Calculations on molybdenum incorporated on the aluminum sublattice (Mo_Al) in wurtzite AlN (space group P6₃mc) (charge +1, spin 1, about C3v symmetry, nucleus: Al with 4 N at 1.86 to 1.92 Å, 3.0 Å from the atom with the most spin, mean of 3 alike) with HSE06 (remark: the isotropic part lacks core polarization) yield a principal ²⁷Al hyperfine value (smallest in size) of 13.8 MHz, a principal ²⁷Al hyperfine value (middle in size) of 14.4 MHz and a principal ²⁷Al hyperfine value (largest in size) of 17.2 MHz.

Calculations on Ca on Al's site next to Y on Al's site in α-Al2O3 (space group R-3c) (charge 0, spin 1/2, about C1 symmetry, nucleus: Al with 6 O at 1.81 to 1.98 Å, 1.96 Å from the atom with the most spin) with HSE06 (remark: the isotropic part lacks core polarization) yield a principal ²⁷Al hyperfine value (smallest in size) of -15.7 MHz, a principal ²⁷Al hyperfine value (middle in size) of -16.7 MHz and a principal ²⁷Al hyperfine value (largest in size) of -17.8 MHz.